Computed values

| crystal | case | method | remark | result |
|---|---|---|---|---|
| surface Si vacancy on Si-terminated WSi<sub>2</sub>(101) (C11b phase) | bulk-terminated, minimum-surface-energy termination | PBEsol + transition-state theory with r2SCAN vibrations | the same calculation in r2SCAN missed its lab check on pure metals' adatoms; this ideal face wouldn't be stable in equilibrium; may not be converged with the cell's size | log10 [δ_sD_s (cm³/s)] along [010], 100 °C, stoichiometric compound -52.2; log10 [δ_sD_s (cm³/s)] along [010], 300 °C, stoichiometric compound -37.0; log10 [δ_sD_s (cm³/s)] along [010], 400 °C, stoichiometric compound -32.8 |
| the Mo adatom on Si-terminated C11b MoSi2(112) | top atoms shifted to the lowest form found in the cut's own cell | PBEsol + transition-state theory with r2SCAN vibrations | the same calculation in r2SCAN missed its lab check on pure metals' adatoms; a lower path may exist; may depend on the cell's size; uses lower magnetic states in which it wasn't relaxed; this form of the face wouldn't be stable in equilibrium; may not be converged with the cell's size | log10 [δ_sD_s (cm³/s)] along [11-1], 100 °C, stoichiometric compound -58.9; log10 [δ_sD_s (cm³/s)] along [11-1], 300 °C, stoichiometric compound -41.2; log10 [δ_sD_s (cm³/s)] along [11-1], 400 °C, stoichiometric compound -36.3 |